Computed values

crystal, space group, case, theory, remark, result
fluorinated α-Al2O3(0001) (15.3 bridging F nm⁻²), -, "recoil ejection of Al from the surface, kick along the outward normal to the Al atom, which has 6 Al-O bonds to the surface and lies 2.89 Å below the highest atom, 1.37 nm² cell at 0 K, one trajectory after a recoil of 16.96 eV, the departing fragment being the kicked atoms with any ligands that hung on them, less any that have broken away", r2SCAN molecular dynamics, -, rise of the departing fragment (at 4.99 fs) 0.54 Å; rise of the departing fragment (at 10.42 fs) 1.07 Å; rise of the departing fragment (at 15.25 fs) 1.52 Å; rise of the departing fragment (at 21.46 fs) 2.06 Å; rise of the departing fragment (at 28.59 fs) 2.59 Å; rise of the departing fragment (at 36.37 fs) 3.02 Å
the reaction SiCl* → Cl* + Si* on Ni-terminated δ-Ni2Si(100) (axes b < a < c) precovered with 15.3 Si per nm², -, 1.05 nm² cell, rev-vdW-DF2, "this method missed its lab check on clean surfaces' barriers; the surface itself rearranges; the barrier may be too high, as the path starts above the reactants' lowest state", activation barrier from the adsorbed reactant 0.83 eV
one W atom adsorbed on the Pt(111) slab with an applied equibiaxial tensile strain of 1.5%, -, -, RPBE, the same calculation in r2SCAN+rVV10 missed its lab check on metal adatoms; the program warned about an electronic state, adsorption energy from the free atom (negative if bound) -6.231 eV
interstitial N near the interface of SiO2 on Si3N4, -, "1.1 Å into the amorphous SiO2 from interface 2, bonded to 1 N + 1 Si at charge +1, bonded to 3 Si at charge -3, Fermi level at the VBM of amorphous Si3N4, against N2 molecules", r²SCAN, one site in one model; not checked against measurements, formation energy (charge 0) 3.73 eV; formation energy (charge -1) 3.25 eV
gaseous SiMe3(vinyl), -, name: vinyltrimethylsilane, binary-encounter-Bethe (BEB) theory on G0W0 levels//ωB97X-D3(BJ), not checked against measurements, "electron-impact ionization rate coefficient (Maxwellian electrons, kT = 2 eV) 3.9e-16 m³/s; electron-impact ionization rate coefficient (Maxwellian electrons, kT = 3 eV) 3.5e-15 m³/s; electron-impact ionization rate coefficient (Maxwellian electrons, kT = 5 eV) 2.4e-14 m³/s; electron-impact ionization rate coefficient (Maxwellian electrons, kT = 10 eV) 1.3e-13 m³/s"
intermediate of the gas-phase reaction MoH2Cp2 + Si(CH3)(OSiH3)3 → MoH2(CH3)Cp + Si(OSiH3)3(cyclo[CHCHCHCHCH]), -, "singlet, whose only reacting bonds are the old Mo-C and the new Mo-C; second reactant: a molecular model of a methyl; surface modeled: a low-k organosilicate", ωB97X-D3(BJ), -, entropy at 298 K and 1 bar relative to the separated reactants -198.1 J/(mol K); Mo-Si distance (additional bond between the two reactants) 2.45 Å; Mo-Si Mayer bond order (additional bond between the two reactants) 0.82; H-Si distance (additional bond between the two reactants) 1.81 Å; H-Si Mayer bond order (additional bond between the two reactants) 0.32; total Hirshfeld charge on the first reactant's atoms 0.33 e
GaInZnO4, R3m, "iron replacing gallium, ordered model, neutral, 5 unpaired electrons, 1e20 defects/cm³", PBEsol (partly with r2SCAN force constants) + T-matrix and Boltzmann transport, "the same calculation in r2SCAN missed its lab check; leaves out scattering by the defect's spin or reorientation; the real, disordered material conducts heat much less well", mean phonon-defect scattering rate from the mass change alone (1.5 THz) 0.023 ns⁻¹
dissociation of adsorbed SiHCl3 into adsorbed SiHCl2 and adsorbed Cl on Si-terminated MnP-type RhSi(011) (axes b < a < c) precovered with 12.6 Si atoms/nm², -, 1.58 nm² cell, r2SCAN+rVV10//rev-vdW-DF2, not checked against measurements; the surface itself rearranges; the search may have missed a lower arrangement of the layer, reaction energy (each species adsorbed separately) -0.86 eV
a-In-Ga-O (cation ratio In:Ga = 2:1), -, "O atom (neighbours In at 2.08 Å (which has 4 O), In at 2.23 Å (5 O), In at 2.24 Å (6 O); 3.19 Å from the defect) at interstitial H (charge -1; as H on metal; nearest metals In at 1.8 Å, In at 2.0 Å, In at 2.1 Å, Ga at 3.2 Å and In at 3.5 Å)", r²SCAN, such values missed their lab check; a learned potential made the glass; usually not the lowest form at this charge, quadrupole coupling C_Q of ¹⁷O 5.15 MHz; field-gradient asymmetry η 0.33
aqueous-phase oxidation of the silicon–germanium bond in SiH3-GeH3 (a model cluster for SiGe) using H2O2 as the oxidant along with HF, -, "3 further explicit waters, etchant at 1 mol/L, its parts already together, multistep oxidation", PBE0-D3(BJ)/SMD//B3LYP-D4, this method missed its lab check; the change with temperature is unreliable; ωB97M-V's barriers for Ge and SiGe are far above those from measured etch rates, "log10 of the Eyring rate per bond in s⁻¹ (80 °C, 1 mol/L of preassociated etchant) -5.7"
lattice diffusion of Mo in fcc Rh, -, -, r²SCAN, this method missed its lab check, migration barrier of the pair of substitutional Mo and a vacancy on Rh sites 2.20 eV
gas-phase dissociative ionization e⁻ + Ti(C5Me5)H3 → Ti(C5Me5)H2⁺ + H + 2 e⁻, -, -, B2GP-PLYP-D3(BJ)//ωB97X-D3(BJ), not checked against measurements, thermochemical threshold energy at 0 K 8.80 eV
zinc-blende BAs, -, "tungsten interstitial, neutral, 1e20 defects/cm³, 300 K, relaxation-time approximation", PBEsol (partly with r2SCAN force constants) + T-matrix and Boltzmann transport, "the same calculation in r2SCAN missed its lab check; from a small supercell, whose images affect the defect strongly; the force constants are rough", phonon frequency (below which 50% of the heat is carried) 1.1 THz; phonon mean free path (below which 50% of the heat is carried) 1500 nm
Al(Me-amd)(CH3)2 adsorbed on Al-terminated θ-CuAl2(001), -, "Me-amd: N,N'-dimethylacetamidinate", detailed balance with unit sticking on optB88-vdW//rev-vdW-DF2, "the same calculation in rev-vdW-DF2 missed its lab check on binding energies; some starts fell apart, so it may be short-lived", log10 of the desorption rate constant in s⁻¹ (200 °C) 1.4
tellurobismuthite (Bi2Te3), -, "rhodium replacing bismuth, with the pure elements as reservoirs", HSE, a hybrid suits this metal reservoir poorly; not checked against measurements, formation energy with Fermi level in mid gap -0.19 eV; most stable charge with Fermi level in mid gap 0.00 e; formation energy with Fermi level at valence band top (charge 0) -0.19 eV
Ni(CO)* → Ni* + CO* on the Si-terminated NiSi2(111) surface with 10.4 Si nm⁻² preadsorbed, -, 1.15 nm² cell, optB88-vdW//rev-vdW-DF2, the same calculation in rev-vdW-DF2 missed its lab check on clean surfaces' barriers; the surface itself rearranges, activation barrier from the adsorbed reactant 1.34 eV; reverse activation barrier from the separately adsorbed products 0.05 eV
amorphous indium gallium zinc oxide with an atomic ratio of In:Ga:Zn = 5:1:3, -, "Ga atom (bonded to 4 O; 3.71 Å from the defect) at an O vacancy holding one H (charge +1; as H on metal; the missing O was bonded to 4 In; nearest metals In at 2.0 Å, In at 2.0 Å, In at 2.3 Å, In at 3.6 Å and In at 3.6 Å)", r²SCAN, "not checked against measurements; a learned potential made the glass; without the cell's charged background, about 0.2 eV higher per unit of positive charge; with the core hole its sign may differ", initial-state Ga 1s binding-energy shift (relative to its element's mean in the defect-free film) -0.04 eV; initial-state Ga 1s binding-energy shift (relative to the same atom without the defect) -0.14 eV
a-In-Zn-O (cation ratio In:Zn = 1:1), -, "Zn atom (bonded to 4 O; 3.74 Å from the defect) at an O vacancy holding one H (charge +1; as H on metal; the missing O was bonded to 1 In and 2 Zn; nearest metals Zn at 1.7 Å, Zn at 1.9 Å, In at 2.2 Å, Zn at 3.3 Å and Zn at 3.5 Å)", r²SCAN, "not checked against measurements; a learned potential made the glass; without the cell's charged background, about 0.2 eV higher per unit of positive charge; with the core hole its sign may differ", initial-state Zn 1s binding-energy shift (relative to its element's mean in the defect-free film) 0.02 eV; initial-state Zn 1s binding-energy shift (relative to the same atom without the defect) -0.05 eV
BH3 adsorbed on Mo(321) precovered with 16.2 B per nm², -, 1.11 nm² cell, RPBE//rev-vdW-DF2, the same calculation in rev-vdW-DF2 missed its lab check on clean surfaces; the search may have missed a lower arrangement of the layer, adsorption energy (negative if bound) -2.20 eV; change in adsorption energy from the clean surface (positive if weaker) 0.09 eV
"thermal ALD of Ir on Ir(100) using CpIr(1,3-butadiene) and H2O", -, "doses: 10 Pa for 2 s then 100 Pa for 10 s, with 5 s purges", a mean-field microkinetic model on rev-vdW-DF2 (worse than guessing on published processes), "this model missed its lab check; the model has no sink for the precursor's carbon, so any that stays limits growth; no growth of Ir, with solid C favoured; that may be false, as this functional puts deposition too far uphill", net Ir growth per cycle (100 °C) 0.00 atoms/nm²
chlorine transfer to the surface (MoCl5* → MoCl4* + Cl*) on tetragonal MoSi2(112) with Si termination and an initial Cl adatom density of 4.8 nm⁻², -, 1.24 nm² cell, rev-vdW-DF2, "the surface itself rearranges; the layer rearranges into a higher form than its reference, and a lower one may exist", Mo-Cl distance in the transition state (breaking bond) 2.88 Å; magnitude of the transition state's imaginary frequency (rigid slab) 114 cm-1; net Bader charge on the adsorbate in the transition state -1.40 e; zero-point correction to the forward barrier -0.02 eV
ordered Hf0.5Zr0.5O2, Pc, "lanthanum–tungsten complex (La_Zr–W_Hf), polar orthorhombic phase, Hf and Zr in alternate (001) planes, charge 0, spin 1/2, about C1 symmetry", PBEsol on HSE06 geometries, -, net spin on all the Hf atoms 0.01 electrons; net spin on all the La atoms 0.00 electrons; net spin on all the O atoms 0.25 electrons; net spin on all the W atoms 0.68 electrons; net spin on all the Zr atoms 0.06 electrons
a-Ga-Zn-O (cation ratio Ga:Zn = 1:1), -, "Ga atom (bonded to 4 O; 3.73 Å from the defect) at an O vacancy holding two H (charge +2; as one H on metal and a hydroxyl; the missing O was bonded to 2 Ga and 1 Zn; nearest metals Ga at 1.8 Å, Zn at 2.2 Å, Ga at 2.9 Å, Zn at 3.1 Å and Ga at 3.2 Å)", HSE06 on r2SCAN geometries, such values missed their lab check; a learned potential made the glass, quadrupole coupling C_Q of ⁷¹Ga -5.8 MHz
"elementary step *CH3OH → *CH3O + *H on the Si/Ti-terminated (131) facet of TiSi2 (C54 structure, a < b < c)", -, -, optB88-vdW//rev-vdW-DF2, not checked against measurements, reaction energy (each species adsorbed separately) -0.79 eV